HSE gives an adatom of N on free-standing monolayer 1T-HfS2 (remark: the same atoms are lower as another defect; not checked against measurements) a binding energy of the free neutral atom to the sheet (positive if bound) of 1.50 eV.
HSE predicts that interstitial S inside the layer in free-standing monolayer MoS2 (2H) under 4% biaxial tension (remark: the same atoms are lower as another defect; not checked against measurements) has a binding energy of the free neutral atom to the sheet (positive if bound) of -1.71 eV.
HSE gives F adatom on free-standing monolayer 2H-WSe2 (remark: not checked against measurements) a binding energy of the free neutral atom to the sheet (positive if bound) of 1.18 eV.
r²SCAN+rVV10 predicts that an adatom of Zr on free-standing monolayer 2H-WS2 (remark: the same atoms are lower as another defect; not checked against measurements) has a binding energy of the free neutral atom to the sheet (positive if bound) of 2.24 eV.
r²SCAN+rVV10 gives substrate-free 1L black phosphorus (phosphorene) with one adsorbed Fe atom (remark: the same atoms are lower as another defect; not checked against measurements) a binding energy of the free neutral atom to the sheet (positive if bound) of 2.88 eV.
r²SCAN+rVV10 predicts that Au adatom on free-standing monolayer 2H-MoTe2 (remark: not checked against measurements) has a binding energy of the free neutral atom to the sheet (positive if bound) of 1.39 eV.
HSE predicts that single Bi adatom on a freestanding 1T-SnS2 monolayer (remark: depends on the cell's size; not checked against measurements) has a binding energy of the free neutral atom to the sheet (positive if bound) of 0.56 eV.
HSE gives single H adatom on a freestanding 1T-SnSe2 monolayer (remark: depends on the cell's size; not checked against measurements) a binding energy of the free neutral atom to the sheet (positive if bound) of 1.49 eV.
HSE predicts that a single-atom Se adsorbate on free-standing penta-PdSe2 monolayer (remark: depends on the cell's size; not checked against measurements) has a binding energy of the free neutral atom to the sheet (positive if bound) of 1.62 eV.
r²SCAN+rVV10 gives Pd adatom on free-standing monolayer 2H-MoSe2 (remark: not checked against measurements) a binding energy of the free neutral atom to the sheet (positive if bound) of 2.49 eV.
rev-vdW-DF2 predicts that the N adatom at the S surface of suspended single-layer Janus 2H-MoSSe (remark: the same atoms are lower as another defect; not checked against measurements) has a binding energy of the free neutral atom to the sheet (positive if bound) of 1.69 eV.
rev-vdW-DF2 gives F_ads on free-standing monolayer puckered SnS (remark: not checked against measurements) a binding energy of the free neutral atom to the sheet (positive if bound) of 3.50 eV.
r²SCAN+rVV10 predicts that an adatom of Se on the Se face on free-standing monolayer WSSe (Janus 2H) (remark: not checked against measurements) has a binding energy of the free neutral atom to the sheet (positive if bound) of 1.24 eV.
HSE gives B_ad on free-standing ML h-BN (remark: not checked against measurements) a binding energy of the free neutral atom to the sheet (positive if bound) of 0.47 eV.
r²SCAN+rVV10 gives an adatom of Au on free-standing monolayer InSe (remark: not checked against measurements) a binding energy of the free neutral atom to the sheet (positive if bound) of 1.46 eV.
rev-vdW-DF2 predicts that H interstitial inside the layer of free-standing monolayer 1T-ZrS2 (remark: depends on the cell's size; the same atoms are lower as another defect; not checked against measurements) has a binding energy of the free neutral atom to the sheet (positive if bound) of 0.93 eV.
rev-vdW-DF2 predicts that O_ads on free-standing monolayer puckered SnSe (remark: the same atoms are lower as another defect; depends on the cell's size; not checked against measurements) has a binding energy of the free neutral atom to the sheet (positive if bound) of 3.75 eV.
HSE predicts that Ti interstitial inside the layer of free-standing monolayer 1T-PtSe2 (remark: not checked against measurements) has a binding energy of the free neutral atom to the sheet (positive if bound) of 4.98 eV.